When the HfPd3(0001) surface [R-3m] (18.3 Å thin film) is calculated with TM (remark: doubtful: it includes the strain energy of another functional's geometry), the γ_surf is 2.0 J/m2.